First-principles data

single Sb atom on suspended single-layer 1H-MoTe2 with one V_Te in the top face, relaxed adsorption geometry, approach from above by r²SCAN+rVV10 (remark: this method missed its lab check) → out-of-plane position relative to the sheet centre plane 1.92 Å